Simulation summary

crystal	symmetry	case	theory	remark	result
cubic Rh	Fm$\bar{3}$m	N interstitial (N$_\text{i}$), under 1 bar of N2, if no compound forms	r²SCAN+rVV10 on rescaled r²SCAN geometries	the same calculation in r2SCAN missed its lab check on heats of solution	log10 of the equilibrium concentration of dissolved N in atoms per host atom at 100 °C -26.8; log10 of the equilibrium concentration of dissolved N in atoms per host atom at 400 °C -16.8; log10 of the equilibrium concentration of dissolved N in atoms per host atom at 800 °C -12.1
SiHF* on Ir(211)	-	-	rev-vdW-DF2	this method missed its lab check; some starts fell apart, so it may be short-lived	ΔE$_{f}$ (vs. HF(g), SiH$_{4}$(g), H$_{2}$(g)) -3.18 eV
a-InGaZnO$_{4}$ cooled at a rate of 3 × 10¹² K/s	-	O atom (bonded to 1 In, 1 Ga and 1 Zn at 1.85 to 2.09 Å), defect-free, quenched sample 1	LAK on r²SCAN geometries	such values missed their lab check; a learned potential made the glass	nuclear quadrupole coupling constant C_Q of ¹⁷O 5.04 MHz
Ti(N(CH3)2)2Cp adsorbed on N/Ti-terminated TiN(100)	-	-	RPBE//rev-vdW-DF2	the same calculation in rev-vdW-DF2 missed its lab check	formation energy relative to Ti(s), CH$_{4}$(g), NH$_{3}$(g) and H$_{2}$(g) 9.93 eV
m-HfO$_{2}$	-	Rh incorporated on the Hf sublattice (RhHf)	HSE06	the carriers may be the host's own; a charge may not be stable	most positive stable charge 3 e
coherent rutile TiO$_{2}$/ZrO$_{2}$ multilayer with periodic (110) stacking	-	1 and 3 cation planes in turn, stress-free, space group Pm, the ideal rutile cell's axes a ≤ b, single domain at 0 K and fixed strain	PBEsol	the same calculation in r2SCAN+rVV10 missed its lab check; the cell is polar, so this may be a frozen ferroelectric's response; undoped rutile TiO2 comes out much too soft	dielectric constant perpendicular to the layers from a finite difference between ±1 MV/cm 42.9; P(1 MV/cm) − P(0) normal to the layers 3.71 μC/cm²; energy storage density (ESD) for a cross-plane field of 1 MV/cm 1.84 J/cm³
gaseous FeF(CO)2	-	name: dicarbonylfluoroiron	B2GP-PLYP-D3(BJ)//ωB97X-D3(BJ)	not checked against measurements; a ground state's spin is unsure; spin-contaminated	VIE 7.92 eV; adiabatic ionization potential 7.34 eV; vertical EA 1.31 eV; adiabatic EA 1.76 eV
Ti2N	P42/mnm	Cu migration by the interstitial mechanism	RPBE on r²SCAN geometries	not checked against measurements	diffusion barrier along [001] 0.31 eV; E$_{m}$ (3D) 2.54 eV; formation energy of the highest transition state for Cu migration, referenced to bulk Cu 3.63 eV
bare Si(100)-p(2×2) surface with asymmetric dimers	-	one impact of a neutral 5 eV F atom, incident along the normal, on a line that passes 1.79 Å from Si at the top and 0.84 Å from Si 1.4 Å below the top, slab at 0 K	r2SCAN	not checked against measurements; one trajectory, not a mean	lasting energy change (of the relaxed slab holding the F and whatever left it, at rest, over the untouched slab and the free projectile) -0.83 eV
In$_{2}$O$_{3}$ with an amorphous structure	-	In atom (bonded to 6 O at 2.11 to 2.31 Å) (the highest in coupling of 3 such), defect-free, quenched sample 3	LAK on r²SCAN geometries	such values missed their lab check, which had only other elements; a learned potential made the glass	¹¹⁵In C_Q 201 MHz
monoclinic ZrO$_{2}$	P2$_{1}$/c	Al interstitial (Al$_\text{i}$)	r²SCAN with HSE06 band edges	a lower state may be missing; a further charge may be stable	most positive stable charge 3 e; minimum stable charge state 0.00 e
amorphous In-Ga-Zn oxide (In:Ga:Zn = 4:2:3)	-	O atom (bonded to 2 In and 2 Ga; 3.00 Å from the defect) at an O vacancy (charge 0; the missing O was bonded to 3 In and 1 Zn; nearest metals In at 1.9 Å, In at 2.2 Å, Zn at 2.3 Å, In at 2.3 Å and Zn at 3.2 Å)	LAK on r²SCAN geometries	such values missed their lab check; a learned potential made the glass; it may ionize in a larger cell	nuclear quadrupole coupling constant C_Q of ¹⁷O 2.82 MHz
the transition state of the gas-phase ligand exchange CrO2Cl2 + BH3 → CrH(O)2Cl + BH2Cl	-	singlet path, step 1 of 2	ωB97X-D3(BJ)	-	imag. freq. (abs. value) 85 cm⁻¹; Hirshfeld charge of the first reactant fragment 0.22 e
gaseous Si(CF3)⁻	-	triplet, anion of: (trifluoromethyl)silicon	ωB97M-V//ωB97X-D3(BJ)	the singlet is spin-contaminated, so the true gap is probably about twice this	ΔE(triplet → singlet) excluding zero-point energy 0.28 eV
cassiterite (SnO$_{2}$)	-	Nb incorporated on the Sn sublattice (NbSn), charge +1, no free-carrier scattering, averaged over directions	PBEsol (partly with r²SCAN force constants) + T-matrix and Boltzmann transport	the same calculation in r2SCAN missed its lab check on dopants that give free carriers; the defect's scattering is probably a little low; the change in the bonds probably reaches beyond the atoms calculated	defect density required to reduce the lattice thermal conductivity by 10% at room temperature 6.9e+19 cm⁻³
a-InGaZnO (In:Ga:Zn = 5:1:6)	-	Zn atom (bonded to 4 O at 1.95 to 2.04 Å) (the lower in coupling of 2 such), defect-free, quenched sample 4	LAK on r²SCAN geometries	such values missed their lab check; a learned potential made the glass	⁶⁷Zn quadrupolar coupling constant C_Q 10.5 MHz